DFT results

AlN with 33.3% cation-site Y doping in the layered-hexagonal (h-BN-type) phase, layers held planar, in-plane cell vectors of the wurtzite phase's (0001) plane scaled by -1% biaxial strain, one special quasi-random Al32Y16N48 cell / r2SCAN+rVV10 / crystal volume per cation-sublattice site: 23.93 Å^3 / unit-cell c/a ratio: 1.521 / mean of the two in-plane normal stresses (positive in tension): -20.8 GPa
OH-terminated α-cristobalite SiO2(101) bearing 4.9 single Si–OH groups per square nanometer, O atom (in C12H14O3Y; bonded to 2 O) of the adsorbed product of the step O-Y(MeCp)2* + O3 → O-Y(MeCp)(MeCpO3)* (earlier: Y(MeCp)3 binds at O-H and loses MeCp as MeCpH), adsorbed at a surface density of 0.61 × 10¹⁴ per cm² / r2SCAN+rVV10 (remark: the product may have lower forms) / smallest bonded O–O distance: 1.43 angstrom / maximum bond distance r_max(O–O): 1.44 angstrom / Δz above the uppermost heavy atom of the adsorbate-free surface: 2.3 angstrom
TiSi(210) slab with one As atom substituted at the Ti site 5.1 Å below its Si/Ti-terminated surface, setting with a > c > b / BEEF-vdW on rescaled rev-vdW-DF2 geometries (remark: the same calculation in rev-vdW-DF2 missed its lab check on pure metals) / formation energy of substitutional As at the Ti site relative to AsH3(g) − 3/2 H2(g) and Ti(s): 3.27 eV
perovskite-type BaTiO3 co-doped on the Ti sublattice with 1 Zn and 2 Nb per 8 formula units, lowest-energy arrangement identified, zero stress, space group Cm (No. 8) / r2SCAN+rVV10 (remark: not checked against measurements) / average bond length at the Ba sites: 2.852 angstrom / d_min of Ba bonds: 2.737 angstrom / effective number of nearest neighbors around Ba: 11.9 / greatest distance of any Ba atom from its ideal site: 0.14 angstrom / average bond length at the Zn sites: 2.120 angstrom / d_min of Zn bonds: 2.101 angstrom
the reaction cyclo[CH(Si)CHCHCHCH]* → (Cp)* + Si* on Ni/Si-terminated NiSi(010) (axes b < a < c) / harmonic transition-state theory on r2SCAN+rVV10//rev-vdW-DF2 (remark: the same calculation in rev-vdW-DF2 missed its lab check on barriers) / 200 °C forward rate constant, log10(k/s⁻¹): 7.5 / 300 °C forward rate constant, log10(k/s⁻¹): 8.6 / 400 °C forward rate constant, log10(k/s⁻¹): 9.4 / log10(k_rev/s⁻¹) at 300 °C, per site at unit coverages: 5.3
monoclinic zirconium oxide, Sc–La complex (Sc_Zr–La_Zr), charge -1, spin 1/2, about C1 symmetry, nucleus: La with 7 O at 2.25 to 2.48 Å, part of the defect, 2.37 Å from the atom with the most spin / PBEsol on HSE06 geometries (remark: this charge is never the stable one) / Voronoi spin population of the atom: 0.026 electrons
Ir interstitial in a-La2Si2O7, q = +3, midgap Fermi level, mean over the most stable site in each supercell / HSE06 on r2SCAN geometries (remark: not checked against measurements; a learned potential made the glass) / incorporation energy relative to an isolated Ir atom: -2.34 eV
bare TiN(100), surface N atom (bonded to 5 Ti, and to Zn of the adsorbate; level with the adsorbate-free surface's top heavy atom) beside intact adsorbed ZnMe2, coverage 0.86 per nm² / RPBE ΔSCF on r2SCAN+rVV10 geometries (remark: its lab check passed, but had no case like this) / N 1s BE (vs. EF, one-point calibration to experiment): 397.09 eV / XPS chemical shift of N 1s from the substrate component: -0.13 eV
amorphous Ga-Zn oxide (Ga:Zn = 5:1), O atom (neighbours Ga at 1.81 Å (which has 4 O), Zn at 1.95 Å (5 O), Zn at 2.06 Å (4 O); 2.44 Å from the defect) at an O vacancy with one H 2.9 Å away (charge -1; as H on metal; the missing O was bonded to 3 Ga; the metals nearest to the vacant site are Ga at 1.6 Å, Ga at 1.6 Å, Ga at 2.1 Å, Ga at 3.4 Å and Ga at 3.4 Å) / r²SCAN (remark: not checked against measurements; a learned potential made the glass; metals trap two of the electrons; without the cell's charged background, about 0.2 eV higher per unit of positive charge; with the core hole its sign may differ) / initial-state O 1s core-level binding energy shift relative to the O average in the defect-free film: -0.17 eV / initial-state ΔBE(O 1s) vs. the same atom without the defect: -0.53 eV
reaction MoH2(EtCp)2* + H* → MoH(EtCp)2* + H2* on Mo(110) precovered with 9.1 H per nm², slab cell with a surface area of 1.75 nm² / harmonic transition-state theory on r2SCAN+rVV10//rev-vdW-DF2 (remark: the same calculation in rev-vdW-DF2 missed its lab check on clean surfaces' barriers; an adsorbate's ring lies on the surface, and has nearly left its metal; the barrier may be too high, as the path starts above the reactants' lowest state; may be too fast, as any rise to the separated fragments isn't counted) / common logarithm of the rate constant of the forward reaction in s⁻¹ per site, at 200 °C and unit coverages: -15.0 / common logarithm of the rate constant of the forward reaction in s⁻¹ per site, at 300 °C and unit coverages: -10.1 / common logarithm of the rate constant of the forward reaction in s⁻¹ per site, at 400 °C and unit coverages: -6.6
decomposition of chemisorbed or physisorbed CH3CHCHC to surface-bound CH3CCHC and H on Co/Si-terminated CoSi2(110) / harmonic transition-state theory on rev-vdW-DF2 (remark: this method missed its lab check on barriers) / 200 °C forward rate constant, log10(k/s⁻¹): 8.9 / 300 °C forward rate constant, log10(k/s⁻¹): 9.6 / 400 °C forward rate constant, log10(k/s⁻¹): 10.1 / log10(k_rev/s⁻¹) at 300 °C, per site at unit coverages: 9.4
Au (space group Fm-3m), Sn on Au's site next to a vacancy of Au, in the lowest form on its migration path / RPBE (remark: a rival form or path lies close; the same calculation in PBEsol missed its lab check) / relaxation volume ΔV_rel: -1.6 Å^3